Calculated properties

| compound | system | theory | remark | E(+4/+3) − E_v, orthorhombic HfO₂ [eV] | E(+3/+2) − E_v, orthorhombic HfO₂ [eV] |
|---|---|---|---|---|---|
| O vacancy with 2 H atoms added near the interface between orthorhombic HfO₂(100) and amorphous SiO₂ | 0.3 Å into the orthorhombic HfO2 from interface 1 | HISS | one site in one model; a metastable level in HSE06; the passivant doesn't stay bonded at the defect; includes a wider rearrangement of the stack; its depth differs with its charge; the same calculation in HSE06 missed its lab check | 4.87 | 2.22 |